ZrPt2S2Se4 (P3m1), +1.5% shear strain between [11-20] and [1-100] | r2SCAN+rVV10 | electronic DOS in a window of about ±0.2 eV centered on the Fermi energy: 0.103 states/eV per atom | strain energy: 0.870 meV/atom | shear stress σ_s: 0.857 GPa